Simulation summary

Calculations on a neutral In-on-Ga antisite defect in monoclinic ordered In0.75Ga0.25Te0.25S0.75 in No. 6 (relative to the pure elements, supercell of 32 atoms) with GGA-PBEsol yield a defect formation enthalpy ΔH_f of 0.00 eV.

Calculations on triclinic Sc4V3FeO12 in No. 2 with r²SCAN yield an enthalpy of formation of -3.09 eV/atom.

With HSE, we obtain for a neutral missing Te atom in rhombohedral ordered Hg0.5Cd0.5S0.5Te0.5 in No. 160 (relative to the pure elements, supercell of 28 atoms) (remark: doubtful: it includes the strain energy of another functional's geometry) a defect formation enthalpy ΔH_f of 1.44 eV.

Calculations on a neutral Rh vacancy (site 1 of 2) in Y4Rh3Au in P4/mmm (32-atom cell, from the pure elements) with r²SCAN yield a defect formation enthalpy ΔH_f of 1.84 eV.

Calculations on a Si atom occupying a C lattice site in rhombohedral RbCrC2O6 in No. 148 (on 1 of 8 sublattice sites) with evGW@r2SCAN yield a calculated largest spacing between adjacent energy levels near the Fermi level of 6.483 eV and a calculated HOMO-LUMO energy gap ΔE_HL of 6.483 eV.

With DSH, we obtain for an Y atom occupying a La lattice site in monoclinic Rb2AcLaSe4 in No. 10 (on 1 of 4 sublattice sites) a calculated largest spacing between adjacent energy levels near the Fermi level of 3.927 eV and a calculated HOMO-LUMO energy gap ΔE_HL of 3.927 eV.

With r²SCAN, we obtain for the (100) surface plane of tetragonal Lu2Au2Sn in No. 136 (11.6 Å thick layer) an E_surf of 1.35 J m-2.

Calculations on a Co atom occupying a Zn lattice site in stannite Cu2ZnSiTe4 in No. 121 (on 1 of 4 sublattice sites) with r²SCAN yield a unit-cell edge length a of 5.970 angstrom, a lattice constant c of 11.86 angstrom, an average bond length at the dopant site (4 nearest neighbors) of 2.607 angstrom and a volumetric strain based on volume per atom of -0.588 %.